Calculated properties

Task: estimate the r2SCAN+rVV10 shifted to the HSE06 gap result for CdSrKBr5 [C2/c, No. 15].
Answer: refractive index at 589 nm (perpendicular to the bc plane) 1.74, refractive index at 589 nm (along b) 1.75 and refractive index at 589 nm (along c) 1.76